[DFT-PBEsol] Sr2RuNbO6 [I4/m, tetragonal], +0.75% biaxial strain in the (001) plane: N(E) within ~0.2 eV of E_F = 0.334 states/eV per atom, degree of spin polarisation around E_F = -69.56 %, largest on-site spin moment = 0.748 μ_B, ΔE vs. the undeformed cell = 1.186 meV/atom, mean in-plane normal stress in the tension-positive convention = 2.432 GPa
[DFT (LDA)] CoPdPt [P3m1, trigonal]: net magnetic moment μ = 0.85 Bohr magnetons per atom